Computed values

We ran B3LYP-D4/C-PCM on the 1st intermediate of Sc-N cleavage by aq. HF2⁻ (ScCl2(H2O)-NHSc(OH)2(H2O), cluster model for ScN) (3 further explicit waters, etchant at 1 mol/L, a path on which the metal first binds the new group; at this point: with the bond whole and a new group other than water on the metal) and found that its length of the Sc–N bond to the leaving group is 2.212 angstrom, its interatomic distance between Sc and F in the new bond is 1.938 angstrom and its new bond–leaving group bond angle is 95 °. When S on O's site next to Sc on Hf's site in monoclinic HfO2 in P21/c (in its lowest form at each charge) is calculated with r²SCAN (remark: its two charges lie on unlike sites or axes; not checked against measurements), the (+3/+1) level relative to the valence band maximum is 0.91 eV, the pressure dependence of the (+3/+1) level above EV, d(ET − EV)/dP is 4 meV/GPa and the ∂(E_CBM − ε(+3/+1))/∂P is 2 meV/GPa.